1. 4H-silicon carbide, F–Si defect pair (F_C–Si_C), 4H polytype, charge 0, spin 1/2, on the quasi-cubic site of C and the quasi-cubic site of C, about C1 symmetry, nucleus: C with 4 Si at 1.86 to 1.91 Å, 1.86 Å from the atom with the most spin: PBEsol on HSE06 geometries isotropic ¹³C hyperfine coupling a 38.1 MHz, axial ¹³C hyperfine coupling b (A∥ = a + 2b) 3.81 MHz, net spin on the atom (in its Voronoi cell) 0.059 electrons
2. carbon (Fd-3m, #227), substitutional Au atom, charge -1, spin 1, about C3v symmetry, nucleus: C with 3 C at 1.48 to 1.49 Å and 1 Au at 1.89 Å, 1.89 Å from the atom with the most spin: PBEsol on HSE06 geometries isotropic ¹³C hyperfine coupling a -2.47 MHz, axial ¹³C hyperfine coupling b (A∥ = a + 2b) -0.76 MHz, net spin on the atom (in its Voronoi cell) 0.020 electrons